DFT results

Cs3MnO4 (space group P21/m)
functional: a search for the first decomposition (r2SCAN+U), in part estimated by learned potentials
energy to give off O2: 5.69 eV per molecule
mass that the first step gives off as O2: 3.1 %

Ba₂NaO₆Pu (space group Fm3̄m, #225)
functional: r2SCAN
energy to give off O2: 4.39 eV per molecule
mass that the first step gives off as O2: 3.3 %

Sr2CrTaO6 (space group Fm-3m)
functional: r2SCAN
energy to give off O2: 9.41 eV per molecule
mass that the first step gives off as O2: 4.8 %

CsRbCrO4 (space group P3m1)
functional: r2SCAN
remark: the crystal is unstable
energy to give off O2: 4.71 eV per molecule

CrKO₄Rb₂ (space group P2₁, #4)
functional: r2SCAN+U
remark: the crystal is unstable
energy to give off O2: 6.22 eV per molecule

LiNiO₂ (space group C2, #5)
functional: r2SCAN+U
remark: the crystal is unstable
energy to give off O2: 2.02 eV per molecule

marcasite LiO₂ (space group Pnnm, #58), species: O2, start: crystal
functional: r2SCAN+rVV10
remark: the crystal is unstable
energy to give off O2: -0.04 eV per molecule

orthorhombic BaO₃Pu
functional: r2SCAN
energy to give off O2: 10.19 eV per molecule
mass that the first step gives off as O2: 1.9 %

AuCsO₂ (space group Cmcm, #63)
functional: r2SCAN
energy to give off O2: 1.50 eV per molecule
mass that the first step gives off as O2: 4.4 %

Ba₃CoO₅ (space group I4/mcm, #140), species: O2, start: crystal
functional: r2SCAN
energy to give off O2: 4.55 eV per molecule
mass that the first step gives off as O2: 2.9 %

LiNiO₄Sr₂ (space group I4/mmm, #139)
functional: r2SCAN+U
remark: the crystal is unstable
energy to give off O2: 0.47 eV per molecule

PtO2 (space group Pa-3)
functional: r2SCAN
remark: the crystal is unstable
energy to give off O2: 1.12 eV per molecule

Ba₂FeO₄ (space group C2/m, #12)
functional: r2SCAN
remark: the crystal is unstable
energy to give off O2: 2.99 eV per molecule

tetragonal NiO₆OsSr₂
functional: r2SCAN
energy to give off O2: 3.87 eV per molecule
mass that the first step gives off as O2: 1.5 %

AgLa₂O₄ (space group I4/mmm, #139)
functional: r2SCAN
energy to give off O2: 1.44 eV per molecule
mass that the first step gives off as O2: 3.6 %

O₅Ra₂Tl₂ (space group Pbam, #55)
functional: r2SCAN
remark: the crystal is unstable
energy to give off O2: 2.17 eV per molecule

TlBa2O3F (space group P4/nmm)
functional: r2SCAN
remark: the crystal is unstable
energy to give off O2: 2.59 eV per molecule

AgLaO₂ (space group R3̄m, #166), species: O2
functional: r2SCAN
energy to give off O2: 1.44 eV per molecule
mass that the first step gives off as O2: 2.9 %

AgNaO₂ (space group C2/c, #15)
functional: r2SCAN
remark: the crystal is unstable
energy to give off O2: 0.54 eV per molecule

CrO₆SbSr₂ (space group C2/m, #12)
functional: r2SCAN
energy to give off O2: 5.91 eV per molecule
mass that the first step gives off as O2: 7.9 %

BaO₃Pt (space group Pm3̄m, #221)
functional: vdW-DF3-opt2
remark: the crystal is unstable
energy to give off O2: -1.94 eV per molecule

Ag₆GdNaO₈ (space group Pm3̄, #200)
functional: r2SCAN
remark: the crystal is unstable
energy to give off O2: 0.13 eV per molecule

K₃O₅Os (space group P3₁21, #152)
functional: r2SCAN
remark: the crystal is unstable
energy to give off O2: 3.81 eV per molecule

AgO₂Sr (space group C2/m, #12)
functional: r2SCAN
remark: the crystal is unstable
energy to give off O2: -0.52 eV per molecule

Ba₂CaO₆Pu (space group P2₁/c, #14)
functional: r2SCAN
energy to give off O2: 5.12 eV per molecule
mass that the first step gives off as O2: 2.4 %

Li₂O₄PbSr (space group I4̄2m, #121)
functional: r2SCAN
remark: the crystal is unstable
energy to give off O2: 1.47 eV per molecule

ILi₂NiO₆ (space group R3, #146)
functional: r2SCAN+U
remark: the crystal is unstable
energy to give off O2: -0.39 eV per molecule

Ba₂BiLaO₆ (space group Fm3̄m, #225)
functional: r2SCAN
remark: the crystal is unstable
energy to give off O2: 2.94 eV per molecule

BiNaO₆Sr₃ (space group R3̄c, #167)
functional: r2SCAN
energy to give off O2: 3.51 eV per molecule
mass that the first step gives off as O2: 2.7 %

FeNa₄O₅ (space group C2/m, #12)
functional: r2SCAN+U
remark: the crystal is unstable
energy to give off O2: -0.66 eV per molecule

Ba2LuOsO6 (space group Fm-3m)
functional: r2SCAN
energy to give off O2: 5.58 eV per molecule
mass that the first step gives off as O2: 5.4 %

ilmenite BiNaO₃ (space group R3̄, #148)
functional: r2SCAN+rVV10
energy to give off O2: 0.40 eV per molecule
mass that the first step gives off as O2: 2.9 %